Computed values

formula, symmetry, system, method, average distance from each atom to its closest neighbor [Å], film thickness t from the outermost nuclear positions [Å], minimum nearest-neighbour distance [Å]
Mo, Im-3m, "(110) surface, 13.4 Å film", DFT (PBE), 2.680, 10.99, 2.651
FeCo, Pm-3m, "(110) surface, 7.9 Å film", DFT (PBEsol), 2.377, 5.992, 2.329